Simulation summary

Hf(NH3)F2 adsorbate on the Hf/N-terminated HfN(100) facet / rev-vdW-DF2 (remark: some starts fell apart, so it may be short-lived) / shortest Hf–N bond length between adsorbate and surface 2.09 angstrom / shortest Hf-Hf bond length at the adsorbate/surface interface 3.15 angstrom / shortest F–Hf bond length between adsorbate and surface 2.27 angstrom / Hf–F bond length in the adsorbate 2.06 angstrom / Hf–N bond length in the adsorbate 2.38 angstrom / longest nitrogen-hydrogen bond length in the adsorbate 1.03 angstrom
3C-SiC, point defect Zn(Si), total magnetization (μB): 2 for q = 0, 1 for q = -1 / r2SCAN (remark: such energies were too low in their lab check) / vertical optical emission energy, conduction band to defect, charge 0 before capture 0.94 eV / optical ionization energy (vertical) for hole detrapping from charge 0 0.79 eV
free-standing graphene sheet with one F atom on it and a V6 pore (one missing hexagon) whose 6 edge atoms are replaced by N, as landed / r2SCAN+rVV10 / maximum guest harmonic frequency in the rigid-sheet approximation 526 cm^-1 / harmonic frequency of the adsorbate's 2nd highest mode (frozen substrate) 255 cm^-1 / 3rd highest harmonic vibrational frequency of the guest (sheet fixed) 248 cm^-1
reaction Rh(acac)* → Rh(CH3C(O)CHC(CH2)O)* + H* on Rh(100), acac: acetylacetonate / rev-vdW-DF2 (remark: this method puts whole depositions too far uphill) / ΔrE for separately adsorbed species -0.39 eV